Simulation summary

| Formula | Space group | Case | Functional | Remark | Result |
|---|---|---|---|---|---|
| CoCuSn2 | P-6m2 | neutral Sn-on-Cu antisite, 32-atom cell | r2SCAN | - | mean outward shift of the defect site's first shell of neighbours 0.164 Å; largest shift of a host atom 0.228 Å |
| Sc₃Ru₂Pt | P3̄m1 | Ni substituting for Pt (NiPt), 1 out of 6 | BEEF-vdW | - | density of states within about 0.4 eV of the Fermi level 0.458 states/eV per atom |
| Hf₄Ru₅Zn | P4/mmm | - | optPBE-vdW | - | density of states within about 0.4 eV of the Fermi level 0.444 states/eV per atom |
| LiBa₂Sr₂B₃N₆ | Fmmm | - | PBEsol | - | volume 16 Å³/atom |
| brownmillerite-type Ca₂Al₂O₅ | - | Mo substituting for Al (MoAl) (6-fold site), 1 out of 8 | PBEsol | - | net spin moment of the cell 3 μB |
| Ga2SeS | Pm | sheet, 1 layer | HSE06+D3(BJ) | - | theoretical smallest direct gap 3.191 eV |
| Bi₂SbTe₄ | Imma | - | r2SCAN | - | energy of formation -0.1 eV/atom |
| Be2HgZn3S6 | C2 | (100) surface, 11.1 Å film | HSE06 | - | surface energy 0.5 J/m2 |
| CaAg₄Al₆ | P6̄m2 | Cd substituting for Ag (CdAg) (9-fold site), 1 out of 12 | vdW-DF2 | - | substitution energy 0.8 eV |
| (0001) CoNi₂Al₄ surface | R3̄m | 12.9 Å thin film | HSE06 | - | theoretical band gap 0.0 eV |
| ScHf₂Rh₄Zn | R3̄m | - | MACE-MPA-0 (machine-learned potential) | doubtful: the cell is unstable against strain in DFT | elastic constant C44 33.51 GPa; Poisson's ratio (Hill average) 0.385; longitudinal speed of sound in a polycrystal 4.449 km/s; transverse speed of sound in a polycrystal 1.921 km/s; elastic Debye temperature 255.5 K |
| AgPbSeF | P4/nmm | neutral interstitial Ag (Agᵢ), 32-atom supercell, referenced to the pure elements | vdW-DF-cx | doubtful: it includes the strain energy of another functional's geometry | defect formation energy 2.2 eV |
| RhAsTe | Pca21 | (010) surface, 12.3 Å film | r2SCAN | - | surface energy 0.7 J/m2 |
| orthorhombic BeSiN2 | Pna21 | - | BEEF-vdW | doubtful: it includes the strain energy of another functional's geometry | energy of formation -1.2 eV/atom |
| SiGe | Pmmn | neutral Li interstitial (Liᵢ), 32-atom simulation cell, Ge-rich chemical potentials | HSE06 | doubtful: it includes the strain energy of another functional's geometry | defect formation energy 0.4 eV |
| NiPt | Pmc2₁ | Cu substituting for Ni (CuNi) (next to 6 Ni and 6 Pt), 1 out of 12 | r2SCAN | - | density of states within about 0.4 eV of the Fermi level 0.980 states/eV per atom; spin polarisation near the Fermi level -50.05 %; net spin moment of the cell 13.94 μB; largest spin moment on one atom 1.043 μB |
| Ca₄Sn₂N | - | (001) film, thickness ≈ 7 Å, indices referred to the ordered cell, Sr substituted for the outermost Ca | PBEsol | - | density of states within about 0.2 eV of the Fermi level 0.755 states/eV per atom |
| Nb6Al7 | R-3m | Hg substituting for Al (6-fold site), 1 in 28 | BEEF-vdW | - | density of states within about 0.4 eV of the Fermi level 0.589 states/eV per atom |
| (010) AgGeSiP₃ surface | Cm | 7.5 Å thin film | PBEsol+D3(BJ) | - | theoretical smallest direct gap 0.413 eV |
| GaAlSe3 | R3c | - | r2SCAN | - | lattice constant a 6.449 Å; lattice constant c 17.48 Å |
| SnMoO₄ | I4₁md | - | HSE06 | not the ground state | density of states within about 0.4 eV of the Fermi level 0.024 states/eV per atom; spin polarisation near the Fermi level 100 %; largest spin moment on one atom 1.319 μB |
| Hf₇TiC₈ | C2/m | Sc substituting for Hf (ScHf) (site 4 of 4), 7.14% Sc-doped | r2SCAN | - | density of states within about 0.4 eV of the Fermi level 0.151 states/eV per atom |
| YScAgZn | F4̄3m | - | LDA | - | density of states within about 0.2 eV of the Fermi level 1.026 states/eV per atom; mean Fermi velocity 3.006 10⁵ m/s |
| ScInMnSe3 | Cmcm | (110) surface, 3.7 Å film | PBEsol+DMFT | not the ground state | largest lasting moment of a d shell in the paramagnet 4.159 μB; largest instantaneous moment of a d shell 4.232 μB |
| SrMg9Ag2 | P6/mmm | Cu substituting for Ag, 1 in 12 | r2SCAN | - | substitution energy 0.3 eV |
| MgCdZnSe2S | C2 | - | PET-OMat-S (machine-learned potential) | - | energy of formation -0.9 eV/atom |
| Cu₁₄ZnGe | Amm2 | - | r2SCAN | - | density of states within about 0.4 eV of the Fermi level 0.295 states/eV per atom |
| Ba₂CuP₂O₈ | - | (001) film, approximately 13 Å thick | HISS | not the ground state | ionization energy 7.4 eV |
| (112̄0) Fe₂Co₂Ni surface | R3m | 6.2 Å thin film | HSE06 | - | density of states within about 0.2 eV of the Fermi level 0.229 states/eV per atom; spin polarisation near the Fermi level -13.37 %; largest spin moment on one atom 3.322 μB |
| BeZnSe₂ | Pna2₁ | Bi substituting for Se (BiSe) (site 1 of 2), 1 out of 16 | PBEsol | doubtful: the moment doesn't fit the electron count, so bands are partly filled on this k-mesh | theoretical widest gap near the Fermi level 1.727 eV; theoretical gap between filled and empty levels 0.000 eV |
| La₃BiO | R3̄m | Ge substituting for Bi (GeBi), 1 out of 7 | r2SCAN | - | substitution energy 0.4 eV |
| Zr₄GaC₂P | P6̄m2 | Zn substituting for Ga (ZnGa), 1 out of 4 | PBEsol | - | density of states within about 0.4 eV of the Fermi level 0.487 states/eV per atom |